compound	symmetry	functional	softest optical mode frequency at q = 0 (negative if unstable) [cm⁻¹]
RuCo2NiSi8	P2/m	PET-OMat-S (machine-learned potential)	90.06